Simulation summary

Within r2SCAN meta-GGA, a C substitutional on N (site 1 of 2) in In3N2As (P3m1) (on 1 of 8 sublattice sites) is found to have a density of states within about 0.4 eV of the Fermi energy of 0.109 states/eV per atom.
Within DFT-LDA, InZrSb2 (Amm2) is found to have a density of states within about 0.4 eV of the Fermi energy of 0.372 states/eV per atom.
Cu2NiMg4 (R-3m) was studied in r2SCAN meta-GGA, where its density of states within about 0.4 eV of the Fermi energy equals 0.368 states/eV per atom.
Within WC, a Ga substitutional on Si (next to 10 Ni) in Ni7CoSi2Ge2 (Pm) (on 1 of 4 sublattice sites) is found to have a density of states within about 0.4 eV of the Fermi energy of 0.486 states/eV per atom.
NiAgAl2 (Fm-3m) was studied in DFT (PBEsol), where its density of states within about 0.4 eV of the Fermi energy equals 0.264 states/eV per atom and its energy relative to the composition-weighted average of NiAl and AgAl in their Pm-3m forms equals 41.07 meV atom⁻¹.
As substituting for Pt in PtIn2 (Fm-3m) (1 in 8) was studied in r2SCAN+SOC, where its density of states within about 0.4 eV of the Fermi energy equals 0.308 states/eV per atom.
Within r2SCAN+D3(BJ)-ATM, neutral H at an interstitial site in Sn4Cu3Ag9 (Pm) (calculated in a cell of 32 atoms) (remark: doubtful: the k-mesh, or the interpolation on it, may be too coarse) is found to have a density of states within about 0.4 eV of the Fermi energy of 0.265 states/eV per atom.
Within r2SCAN+SOC, Cl substituting for Se in Rh3Bi2Se2 (C2/m) (1 in 8) is found to have a density of states within about 0.4 eV of the Fermi energy of 0.496 states/eV per atom.
A Co substitutional on Pd in AlNi4PdP (P4/mmm) (on 1 of 4 sublattice sites) was studied in r2SCAN meta-GGA (remark: doubtful: the average over energy may be far from the value at the Fermi level itself, and can even change the other way), where its density of states within about 0.4 eV of the Fermi energy equals 0.417 states/eV per atom.
Within r2SCAN meta-GGA, a Pt substitutional on Au in AuCo4Ti (F-43m) (on 1 of 4 sublattice sites) (remark: doubtful) is found to have a density of states within about 0.4 eV of the Fermi energy of 0.988 states/eV per atom, a spin polarization near E_F of -54.24 % and a max. atomic spin moment m_s of 1.822 μB.
MoTaS2Te2 (Pm) was studied in r2SCAN meta-GGA, where its density of states within about 0.4 eV of the Fermi energy equals 0.528 states/eV per atom.
Ni6Zn2C (Fm-3m) was studied in r2SCAN meta-GGA, where its density of states within about 0.4 eV of the Fermi energy equals 0.449 states/eV per atom.
Cl substituting for S (site 1 of 4) in Hf3Zr2S8Te2 (P-3m1) (1 in 32) was studied in HSE06+D3(BJ), where its density of states within about 0.4 eV of the Fermi energy equals 0.182 states/eV per atom.
Within HSE06 hybrid DFT, neutral Fe on the Mg site in Fe2Mg (Fd-3m) (calculated in a cell of 24 atoms) is found to have a density of states within about 0.4 eV of the Fermi energy of 0.473 states/eV per atom, a spin polarization near E_F of -41.12 %, a total spin moment m_s of the cell of 46.96 μB and a max. atomic spin moment m_s of 3.329 μB.
Au2Ag4In3Sn (Amm2) was studied in HSE06 hybrid DFT, where its density of states within about 0.4 eV of the Fermi energy equals 0.250 states/eV per atom.
B substituting for N in Co3N (P6322) (1 in 6) was studied in DFT (PBEsol), where its density of states within about 0.4 eV of the Fermi energy equals 1.261 states/eV per atom, its spin polarization near E_F equals -45.69 %, its total spin moment m_s of the cell equals 15.67 μB and its max. atomic spin moment m_s equals 0.994 μB.
Within HSEsol, a Sc substitutional on Ta (site 3 of 3) in MoTa5 (C2/m) (on 1 of 20 sublattice sites) is found to have a density of states within about 0.4 eV of the Fermi energy of 0.811 states/eV per atom.
Sr substituting for La in La2CuAl6Si4 (R-3m) (1 in 8) was studied in HISS, where its density of states within about 0.4 eV of the Fermi energy equals 0.207 states/eV per atom.
Neutral Co on the In site in CoInF6 (R-3) (calculated in a cell of 32 atoms) was studied in r2SCAN+rVV10 (remark: doubtful: the cells may differ in a second way, such as a distortion that only some of them made, so their differences needn't come from the stated change), where its density of states within about 0.4 eV of the Fermi energy equals 0.211 states/eV per atom.
Within DFT (PBEsol), neutral Ru on the P site (9-fold site) in Ru6YP4 (P-6m2) (calculated in a cell of 33 atoms) (remark: doubtful: the average over energy may be far from the value at the Fermi level itself, and can even change the other way) is found to have a density of states within about 0.4 eV of the Fermi energy of 0.426 states/eV per atom.
Within BEEF-vdW, In2GaTe2Se (C2) is found to have a density of states within about 0.4 eV of the Fermi energy of 0.427 states/eV per atom.
Nb2ZrN3 (P-6m2) was studied in AM05, where its density of states within about 0.4 eV of the Fermi energy equals 0.305 states/eV per atom.
Within DFT (PBEsol), an Ag substitutional on Ni (next to 2 Mn, 8 Ni and 2 Pt) in Ni12Pt2FeMn (P4/mmm) (on 1 of 24 sublattice sites) is found to have a density of states within about 0.4 eV of the Fermi energy of 1.282 states/eV per atom, a spin polarization near E_F of -39.77 %, a total spin moment m_s of the cell of 27.78 μB and a max. atomic spin moment m_s of 3.320 μB.
In substituting for Y in Y2BiO2 (I4/mmm) (1 in 10) was studied in r2SCAN+D3(BJ)-ATM, where its density of states within about 0.4 eV of the Fermi energy equals 0.125 states/eV per atom.
Within HSE06 hybrid DFT, a B substitutional on P in NiMgP (P6_3/mmc) (on 1 of 8 sublattice sites) is found to have a density of states within about 0.4 eV of the Fermi energy of 0.361 states/eV per atom.
Within DFT (PBEsol), Ni7Si (Fm-3m) is found to have a density of states within about 0.4 eV of the Fermi energy of 1.284 states/eV per atom and a max. atomic spin moment m_s of 0.498 μB.
Within r2SCAN meta-GGA, a neutral Ba-site vacancy in Ga2Mg5Ba (Immm) (calculated in a cell of 32 atoms) is found to have a density of states within about 0.4 eV of the Fermi energy of 0.410 states/eV per atom.
An Al substitutional on Co (site 3 of 3) in AgNi3Co4 (P-4m2) (on 1 of 16 sublattice sites) was studied in r2SCAN meta-GGA, where its density of states within about 0.4 eV of the Fermi energy equals 0.896 states/eV per atom, its spin polarization near E_F equals -67.02 %, its total spin moment m_s of the cell equals 34.51 μB and its max. atomic spin moment m_s equals 2.001 μB.
Within SG4, Sn2Si4CGe5 (R3) is found to have a density of states within about 0.4 eV of the Fermi energy of 0.158 states/eV per atom.
Au substituting for Pt (site 4 of 4) in Pt9CuSn2 (P4/mmm) (1 in 18) was studied in r2SCAN-L, where its density of states within about 0.4 eV of the Fermi energy equals 0.716 states/eV per atom.
Within DFT (PBEsol), a Ga substitutional on Pb in RuTaPb2O6 (R-3) (on 1 of 6 sublattice sites) is found to have a density of states within about 0.4 eV of the Fermi energy of 0.339 states/eV per atom, a spin polarization near E_F of -48.62 %, a total spin moment m_s of the cell of 3.992 μB and a max. atomic spin moment m_s of 0.833 μB.
Within r2SCAN meta-GGA, neutral interstitial P in Ni12P5 (P-1) (calculated in a cell of 34 atoms) is found to have a density of states within about 0.4 eV of the Fermi energy of 0.516 states/eV per atom.